DFT results

Mg2Rh3In3 (Immm) by r2SCAN meta-GGA -> mean atomic volume 17.0 Å³ per atom
RbNa2NiO2 (I4/mmm, no. 139) by r2SCAN meta-GGA -> mean atomic volume 16.8 Å³ per atom
SrSb3 (C2/m, no. 12) by r²SCAN+rVV10 -> mean atomic volume 32.2 Å³ per atom
NaCu3ZrTe4 (P-43m, no. 215) by r²SCAN+rVV10 -> mean atomic volume 28.1 Å³ per atom
TiNb3Te6 (P6322) by r²SCAN+rVV10 -> mean atomic volume 25.2 Å³ per atom
Ti4Pt2O (Fd-3m, no. 227) by r2SCAN meta-GGA -> mean atomic volume 14.3 Å³ per atom
MgNi14Ir (Amm2, no. 38) by r2SCAN meta-GGA -> mean atomic volume 11.1 Å³ per atom
VFePd2 (P4/mmm, no. 123) by r2SCAN meta-GGA -> mean atomic volume 14.0 Å³ per atom